Computed values

Q: What does Stillinger-Weber (force field) give for HgCd6Te7 (R3m)?
A: The wavenumber of the lowest-lying optical phonon at the Brillouin zone centre (negative if imaginary) is 20.46 cm⁻¹.

Q: What does DFT (r2SCAN) give for a sheet of HfPtSSe3?
A: The a-axis length is 3.691 angstrom, the b-axis lattice constant is 12.23 angstrom, the mean distance to the closest neighbouring atom is 2.515 angstrom and the thickness excluding van der Waals radii is 3.418 angstrom.

Q: What does GW (G₀W₀@PBE) give for cubic perovskite MgAgF3?
A: The calculated band gap is 5.1 eV.

Q: What does r2SCAN+D3(BJ) give for germanium(IV) sulfide (Pa-3) (remark: doubtful: it includes the strain energy of another functional's geometry)?
A: The energy difference ΔE with respect to the I-42d phase is 423.8 meV/atom.

Task: estimate the DFT (PBEsol) result for Al5CuIr (Cm).
Answer: density of states within about 0.2 eV of the Fermi energy 0.330 states/eV per atom

Task: estimate the SevenNet-0 (machine-learned potential) result for IrPtO4 (Cmmm).
Answer: Hill shear modulus 50.88 GPa and VRH Young's modulus 142.2 GPa

Task: estimate the DFT (PBE) result for Te2SO9 (Cmmm).
Answer: mass per unit volume 4.397 g/cc, mean distance to the closest neighbouring atom 1.799 angstrom, a-axis length 7.134 angstrom, b-axis lattice constant 12.02 angstrom, lattice constant c 3.799 angstrom and mean distance between the tellurium site and the 6 closest atoms 1.947 angstrom

Task: estimate the DFT (PBEsol) result for gadolinium scandate (P3m1) (remark: doubtful).
Answer: electron effective mass m* 2.23 m₀

In experiments on unstrained GeO2 (rutile, P42/mnm), the highest zone-centre phonon is 870 cm⁻¹ (single crystal, B2g, Raman).
Q: What does DFT (PBE) give for rutile GeO2 (P42/mnm) (+0.5% biaxial strain in the (001) plane) (remark: without LO-TO splitting)?
A: The highest phonon wavenumber at q = 0 (without LO–TO splitting) is 778 cm⁻¹.

Task: estimate the DFT (PBE) result for TaBiSe4 (Cm) (on the lattice of BiVSe4).
Answer: mean distance to the closest neighbouring atom 2.628 angstrom and mean distance between the tantalum site and the 6 closest atoms 2.606 angstrom

Q: What does PET-OMat-S (machine-learned potential) give for dimolybdenum trisulfide (P21/m) (+2.4% biaxial strain in the (100) plane)?
A: The E_strained − E_unstrained is 9.232 meV/atom and the mean in-plane normal stress in the tension-positive convention is 3.528 GPa.

Task: estimate the DFT (PBEsol) result for Ag2GaAlS4 (I-4) (+2.4% biaxial strain in the (001) plane) (remark: without LO-TO splitting).
Answer: highest phonon wavenumber at q = 0 (without LO–TO splitting) 424 cm⁻¹

Task: estimate the SevenNet-l3i5+D3(BJ) (machine-learned potential) result for LaPb2TaO6 (R-3).
Answer: wavenumber of the lowest-lying optical phonon at the Brillouin zone centre (negative if imaginary) 49.22 cm⁻¹

Q: What does hybrid DFT (HSE06) give for SnTiBa2O6 (P4/mmm) (+1% biaxial strain in the (001) plane) (remark: doubtful: the step to a band edge, which was taken from another method's bands, may not hold here)?
A: The calculated band gap is 3.2 eV.

Task: estimate the DFT (r2SCAN) result for Sc3C2I (P-3m1).
Answer: ΔHf -0.9 eV/atom

Task: estimate the DFT (PBEsol) result for CuBSi (P63/mmc).
Answer: ΔHf 0.4 eV/atom